Simulation summary

formula; symmetry; case; theory; remark; result; experimental value
Li2CuAl; F-43m; -; DFT (r2SCAN); -; volume 14 Å³ per atom; -
SnGeSe2; Pmc21; -; hybrid DFT (HSE06); -; theoretical band gap 1.1 eV; -
ErCu4Au; F-43m; -; DFT (r2SCAN); -; "density 11.87 g/cm³; states at Fermi level 0.535 per eV per atom"; -
KScC2O6; #148; (0001) surface plane; DFT (r2SCAN); -; surface energy 0.4 J/m²; -
AlV2O4; P21/m; -; DFT (r2SCAN); -; theoretical least direct gap 0.17 eV; -
Ti6Al3Na2RbN12; #164; -; hybrid DFT (HSE06); -; theoretical least direct gap 3.07 eV; -
Ni2Si; P-3m1; -; DFT (r2SCAN); -; "shear modulus 64 GPa; Young's modulus 173 GPa"; Ni2Si (Pnma): Young's modulus 160.88 GPa
TaAg3O4; #217; -; DFT (r2SCAN); -; "density 8.79 g/cm³; energy above competing phases 81 meV/atom; cohesive energy 4.86 eV/atom"; -
W5Si6; I4/mmm; (105) surface; DFT (r2SCAN); -; work function 5.0 eV; -
In16PbSe7S16; #8; (11-1) surface plane; DFT (r2SCAN); perhaps lowered by a distortion; surface energy 0.4 J/m²; -
SnIn4Mg2Na8GeTeSe4S11; #1; -; DFT (r2SCAN); -; "shear modulus 30 GPa; Young's modulus 73 GPa"; -
SnZrTe; #129; -; DFT (r2SCAN); -; volume 25 Å³ per atom; -